{"compound": "orthorhombic FeCu3F7", "space_group": "Cmmm", "method": "GGA-PBEsol", "volume [A^3/atom]": 11.8}